Computed values

Formula & Symmetry & Case & Method & Remark & Result \\
\hline
Sr2RuMnO6 & P4/mcc, tetragonal & - & CHGNet 0.3.0 (machine-learned potential) & - & max. Γ phonon freq. (computed cell) 570.7 cm^-1; ΔE relative to the I4/m configuration 19.45 meV atom⁻¹ \\
Ru6Al2GaB6 & C2/m, monoclinic & - & DFT (r2SCAN) & doubtful: it includes the strain energy of another functional's geometry & ΔEf -0.31 eV/atom \\
ScPtCu2 & P4/mmm, tetragonal & - & SevenNet-0 (machine-learned potential) & doubtful: it relaxed to a cell whose proportions differ from the given one's by over 8% & Hill shear modulus 32.20 GPa; VRH-averaged elastic modulus E 88.04 GPa; elastic stiffness coefficient c11 183.5 GPa; elastic stiffness coefficient c12 120.6 GPa; elastic stiffness coefficient c13 86.19 GPa; elastic stiffness coefficient c33 108.7 GPa \\
Hf2V3N5 & P-6m2 & on the lattice of Nb2V3N5 & PBEsol+DMFT & - & largest paramagnetic-state d-shell local moment at long times 0.118 μB; maximum instantaneous local moment of a d shell 1.665 μB; quasiparticle mass enhancement 1.117 \\